crystal, symmetry, system, method, remark, result
BaCdBiF, No. 129, -, DFT (PBEsol), -, ΔEf -1.7 eV/atom
beta-krypton difluoride, No. 136, -, mTASK, -, calculated Eg^dir 4.804 eV
ordered PbGe0.5Si0.5, No. 160, -, PET-MAD-S 1.6 (machine-learned potential), -, ΔEf 0.3 eV/atom
TaNb2ReS8, No. 187, -, HSE06+D3(BJ), doubtful: it includes the strain energy of another functional's geometry, ΔEf -1.0 eV/atom
Ca8Pd6CuAg, No. 42, -3% biaxial strain in the (100) plane, DFT (r2SCAN), -, volume per atom 23 A^3/atom
ordered Ge0.5Si0.5C, No. 160, at 4.5 GPa, DFT (LDA), -, density of states within about 0.2 eV of the Fermi energy 0.172 states/eV per atom
BaAlCuTe2Se, No. 36, on the lattice of BaScCuTe2Se, DFT (r2SCAN), -, avg. NN distance rNN 2.692 angstrom; Al-site bond length averaged over the 6 nearest neighbours 2.844 angstrom
ordered AlP0.4As0.4Sb0.2, No. 5, on the lattice of Ga5P2As2Sb, DFT (PBEsol), -, Hill shear modulus 39.14 GPa; Young's modulus E in the Hill approximation 100.7 GPa; polycrystalline Poisson's ratio ν (Hill average) 0.286; polycrystalline longitudinal elastic wave velocity vl 6.162 km s⁻¹; shear sound speed (polycrystalline) 3.371 km s⁻¹
BaAgN, C2/c, -, PET-OMat-S (machine-learned potential), -, volume per atom 24 A^3/atom
NaAgZn2F6, No. 123, -, rSCAN, doubtful: it includes the strain energy of another functional's geometry, ΔEf -2.3 eV/atom
GaAsO3, No. 160, -, PBEsol0+SOC, doubtful: the cell is unstable against strain in DFT, c11 249.3 GPa; c12 143.1 GPa; c13 40.11 GPa; c33 145.5 GPa; c44 10.81 GPa
CdPb4S5, No. 139, -, DFT (LDA), -, ΔEf -0.6 eV/atom